Q: What does r2SCAN meta-GGA give for C bound to a monovacancy in niobium (Im-3m, no. 229) (carbon with 6 Nb in its first coordination shell) (remark: rough, from a coarse k-mesh)?
A: The V_rel is -0.8 Å3.

Task: estimate the r2SCAN meta-GGA result for a Ga-on-Co substitution in fluorite-type cobalt disilicide (remark: not checked against measurements).
Answer: V_rel 9.5 Å3, strain derivative of the formation energy under tensile biaxial strain in the (001) plane -93 meV/% and strain coefficient of the formation energy for uniaxial stress along [100], tension positive -29 meV/%